According to hybrid DFT (HSE06), substitutional La on the C site in 4H-SiC (4H polytype, off-center La_C(h), charge state +2, 1 unpaired electron) (remark: from a small supercell, whose images affect the defect strongly) has a distance from La to Si (the 4th nearest Si among the neighbors of La and of its starting site) of 2.71 Å, a stretching force constant between La and Si (the 4th nearest Si among the neighbors of La and of its starting site) of 11.0 eV/Å², a distance from La to C (the 3rd to 4th nearest C among the neighbors of La and of its starting site) of 2.72 Å and a stretching force constant between La and C (the 3rd to 4th nearest C among the neighbors of La and of its starting site) of 1.5 eV/Å².